Calculated properties

| compound | space group | system | functional | remark | result | experiment |
|---|---|---|---|---|---|---|
| AlMoCo6 | #187 | - | DFT-PBE | - | lattice constant a 5.080 Å; lattice constant c 4.099 Å; density 8.638 g/cm³; mean distance to the nearest neighbour 2.495 Å; shortest distance from Mo to its first shell of neighbours 2.540 Å; longest distance from Mo to its first shell of neighbours 2.547 Å | - |
| Sr3O2Se | #164 | - | DFT-PBEsol | - | formation energy -2.44 eV per atom | - |
| Fe7Co4Pd3 | #123 | - | DFT-PBE | - | volume 12.6 Å³ per atom | - |
| HfSnO4 | #31 | - | DFT-PBEsol | - | formation energy -2.70 eV per atom | - |
| HfAuGa | P-6m2 | +3% biaxial strain in the (0001) plane | DFT-PBE | - | lattice constant a 4.615 Å; lattice constant c 6.161 Å; density 13.01 g/cm³; mean distance to the nearest neighbour 2.794 Å; shortest distance from Ga to its first shell of neighbours 2.667 Å; longest distance from Ga to its first shell of neighbours 2.667 Å | - |
| GaAl2Sb2As | #156 | - | DFT-PBEsol | - | lattice constant a 4.250 Å; lattice constant c 10.41 Å; density 4.509 g/cm³; mean distance to the nearest neighbour 2.563 Å | - |
| Na6SiTe | #187 | - | PET-OMat-S (machine-learned potential) | without LO-TO splitting | highest zone-center phonon 227 cm⁻¹ | - |
| 3C-SiC | F-43m | +1.5% uniaxial strain along [110] | DFT (LDA) | - | computed smallest direct gap 4.362 eV | unstrained SiC (3C, F-43m): smallest direct gap 6.0 eV (298 K) |
| ordered Cd0.5Hg0.5Se | #160 | - | PET-MAD-S 1.6 (machine-learned potential) | - | volume 29.3 Å³ per atom | - |
| NiAg | #187 | - | DFT (LDA) | - | volume 13.2 Å³ per atom | - |
| LiHTa2O6 | #146 | 20 GPa | DFT-PBE | - | volume 9.0 Å³ per atom | - |
| AlB3N4 | #44 | 2 GPa | HSE06@PBE | - | computed band gap 3.62 eV | - |
| Ag2AlGaSe4 | I-4 | - | DFT-PBEsol | - | volume 24.2 Å³ per atom | - |
| CdZnSSe | #25 | - | DFT-r2SCAN | - | density 5.010 g/cm³; mean distance to the nearest neighbour 2.436 Å; lattice constant a 4.027 Å; lattice constant b 4.079 Å; lattice constant c 5.827 Å; mean distance from the Zn site to its 4 nearest neighbours 2.415 Å | - |
| VSSe | - | 2D sheet | DFT-HSE06 | - | electron affinity 5.47 eV | - |
| ordered InSe0.625S0.375 | #156 | - | PBE+D3(BJ) | - | lattice constant a 3.978 Å; lattice constant c 32.80 Å; density 5.207 g/cm³; mean distance to the nearest neighbour 2.614 Å | - |
| Tm2Ni17B3 | #166 | - | DFT-PBE | - | volume 11.8 Å³ per atom | - |
| MnCrTi2 | #225 | - | DFT (LDA) | - | formation energy -0.10 eV per atom | - |
| ZrNbC2 | R-3m | - | DFT-PBE | doubtful: it includes the strain energy of another functional's geometry | formation energy -0.78 eV per atom | - |
| KMgBi | #129 | - | DFT-r2SCAN | - | shear modulus (Hill average) 14.30 GPa; Young's modulus (Hill average) 35.32 GPa; elastic constant C11 52.97 GPa; elastic constant C12 6.64 GPa; elastic constant C13 12.34 GPa | - |
| Li2BiNbO6 | R-3 | at 2 GPa | DFT-PBE | - | hole mass (harmonic mean over directions) 2.213 m_e | - |
| Ba4MgZr5O15 | #65 | - | r2SCAN+rVV10 | - | volume 14.5 Å³ per atom | - |
| LaYO3 | #156 | under uniaxial strain of -0.75% in the [1-100] direction | DFT-PBE | - | energy relative to the unstrained cell 0.076 meV/atom; uniaxial stress, positive in tension -0.243 GPa | - |
| InAl3P4 | R3m | - | GFN1-xTB (tight binding) | - | volume 22.7 Å³ per atom | - |